TiRh in P4/mmm
functional: HSE06
θD from elastic constants: 344.2 K
measured: TiRh (phase not stated): Debye temperature = 383 K (calorimetric)

MgGeN2 in R-3m
functional: PBEsol
θD from elastic constants: 819.9 K

Cs2PdCdBr6 in I4/mmm
functional: PBEsol
θD from elastic constants: 139.1 K

full-Heusler GaCo2Ti
functional: PBEsol
θD from elastic constants: 484.5 K

Ni3Ag3Ga2 in Pmmm
functional: r2SCAN
θD from elastic constants: 315.8 K

Ga2NiCu3Au2 in Amm2
functional: PBEsol
θD from elastic constants: 239.9 K

Hf2SnO in Cc
functional: PBEsol
remark: doubtful: it relaxed to a cell whose proportions differ from the given one's by over 8%
θD from elastic constants: 266.2 K

CaInAlF6 in P312
functional: r2SCAN
θD from elastic constants: 219.1 K

SiGe in Pmma
functional: r2SCAN
θD from elastic constants: 474.5 K

LaAsO3 in R3m
functional: LDA
remark: doubtful: it relaxed to a cell whose proportions differ from the given one's by over 8%
θD from elastic constants: 205.4 K

CuNaS in Cmcm
functional: MACE-MPA-0 (machine-learned potential)
θD from elastic constants: 284.6 K

Ag3FrS2 in P-3m1
functional: r2SCAN
θD from elastic constants: 121.1 K